First-principles data

cristobalite-like germanium diselenide in I-42d, point defect Bi$_{Ge}$ by r2SCAN+rVV10 with HSE06 band edges (remark: a charge may not be stable; such peaks were too low in GaN; this method missed its lab check on levels) => luminescence band maximum for radiative capture of an electron by the defect with charge 0 1.09 eV
alpha-Ga2O3 in R-3c, Sr on Ga's site by r2SCAN with HSE06 band edges + a polaron self-interaction correction (remark: such peaks were too low in GaN; this method missed its lab check on levels) => luminescence band maximum for radiative capture of an electron by the defect with charge 0 1.81 eV
rhombohedral barium titanate, point defect Sn$_{Ba}$ by r2SCAN with HSE06 band edges (remark: such peaks were too low in GaN) => luminescence band maximum for radiative capture of an electron by the defect with charge +2 0.81 eV
GaAl7N8 in Cm, Gd on Ga's site, an ordered alloy by r2SCAN with HSE06 band edges + a polaron self-interaction correction (remark: such peaks were too low in GaN) => luminescence band maximum for radiative capture of an electron by the defect with charge +1 4.01 eV
silicon carbodiimide nitride (Si$_{2}$CN$_{4}$) in Aea2, point defect In$_{C}$ by r2SCAN with HSE06 band edges + a polaron self-interaction correction (remark: such peaks were too low in GaN; this method missed its lab check on levels) => luminescence band maximum for radiative capture of an electron by the defect with charge 0 3.04 eV
rutile germanium dioxide in P4$_{2}$/mnm, point defect La$_{Ge}$ by r2SCAN with HSE06 band edges (remark: such peaks were too low in GaN; this method missed its lab check on levels) => luminescence band maximum for radiative capture of an electron by the defect with charge 0 1.91 eV
hafnon (hafnium silicate), point defect Mn$_{i}$ by r2SCAN with HSE06 band edges (remark: a lower state may be missing; such peaks were too low in GaN) => photoluminescence peak energy for radiative recombination of a valence-band hole with the defect in charge state +1 3.18 eV
ordered In$_{0.25}$Al$_{0.75}$As in P-43m, point defect K$_{Al}$, alloy with an ordered atomic arrangement by r2SCAN with HSE06 band edges + a polaron self-interaction correction (remark: such peaks were too low in GaN) => luminescence band maximum for radiative capture of an electron by the defect with charge -1 0.72 eV